Computed values

Formula  Symmetry  Case  Method  Remark  Surface energy [J m-2]  experiment
GaAlN2  P3m1  (11-20) surface, 6.3 Å film  r²SCAN  -  2.19  -
ZB GaAs (1 1 0) surface  -  16.0 Å film  revPBE  doubtful: it includes the strain energy of another functional's geometry  0.47  surface energy = 0.87 J/m² ((110) face, fracture energy, fracture experiments)
β-NaFeO2-type MgSiN<sub>2</sub> (0 1 0) surface  -  9.7 Å film  PET-OMat-S (machine-learned potential)  -  1.96  -
alpha-quartz SiO<sub>2</sub> (0001) surface  -  7.4 Å film  SevenNet-0+D3(BJ) (machine-learned potential)  -  2.43  SiO2 (quartz, P3121): mean surface energy = 0.78 J/m² (powder)
CeCuSb2  P4/nmm  (100) surface, 8.7 Å film  PET-OMat-S (machine-learned potential)  -  0.77  -
LiBC (11-20) surface  P6<sub>3</sub>/mmc, hexagonal  4.1 Å film  LDA  doubtful: it includes the strain energy of another functional's geometry  3.36  -
ZrGeO<sub>4</sub> (0 0 1) surface  I4<sub>1</sub>/a, tetragonal  7.9 Å film  MACE-MPA-0 (machine-learned potential)  -  0.89  -
WMoGeSi<sub>3</sub> (1 1 0) surface  P4mm, tetragonal  6.9 Å film  GGA-PBE  -  2.03  -
titanium niobium silicide TiNbSi<sub>4</sub>  Amm2, orthorhombic  (0 1 0) slab, 3.6 Å film  GGA-PBE  -  2.00  -
ThCr2Si2-type BaRu2As2  I4/mmm  (101) surface, 7.8 Å film  r²SCAN  doubtful: it includes the strain energy of another functional's geometry  1.34  -
mercury zinc selenide HgZnSe<sub>2</sub>  R3m, rhombohedral  (11-20) slab, 6.2 Å film  r²SCAN  -  0.28  -
indium gallium aluminum antimonide InGa<sub>2</sub>Al<sub>2</sub>Sb<sub>5</sub>  R3m, rhombohedral  (11-20) slab, 4.5 Å film  GGA-PBE  -  0.36  -
gallium aluminum arsenide GaAlAs<sub>2</sub>  P3m1, trigonal  (11-20) slab, 8.0 Å film  GGA-PBEsol  -  0.66  -
rubidium palladium carbide Rb<sub>2</sub>PdC<sub>2</sub>  P-3m1, trigonal  (11-20) slab, 8.0 Å film  PET-OMAD-S (machine-learned potential)  -  0.30  -
GaAlP2  P-4m2  (100) surface, 9.7 Å film  SevenNet-0 (machine-learned potential)  -  0.77  -
barium nickel arsenide BaNi<sub>2</sub>As<sub>2</sub>  C2/m, monoclinic  (0 0 1) slab, 7.9 Å film  GGA-PBE  -  0.57  -
trigonal YOF (0001) surface  -  18.8 Å film  LDA  doubtful: it includes the strain energy of another functional's geometry  1.29  -
TiTaCN  R3m  (11-20) surface, 9.2 Å film  GGA-PBEsol  -  3.21  -
zinc-blende GaP (1 1 0) surface  -  7.8 Å film  PET-OMat-S+D3(BJ) (machine-learned potential)  -  1.02  surface energy = 1.5 J/m² (single crystal, (110) face, indentation bend fracture)
cuprite Cu<sub>2</sub>O (1 1 1) surface  -  7.4 Å film  vdW-DF2  -  0.87  -
yttrium scandium nitride YSc<sub>2</sub>N<sub>3</sub>  Immm, orthorhombic  (0 0 1) slab, 19.5 Å film  PET-OMat-S (machine-learned potential)  -  2.75  -
CoAg intermetallic  P4/nmm, tetragonal  (1 1 0) slab, 3.9 Å film  GGA-PBEsol  -  1.72  -
rock-salt BaTe (1 1 0) surface  Fm-3m, cubic  22.6 Å film  GGA-PBEsol  doubtful: it includes the strain energy of another functional's geometry  0.56  -
β-PtI<sub>2</sub> (0 1 0) surface  -  8.5 Å film  PET-OMAD-S (machine-learned potential)  -  0.34  -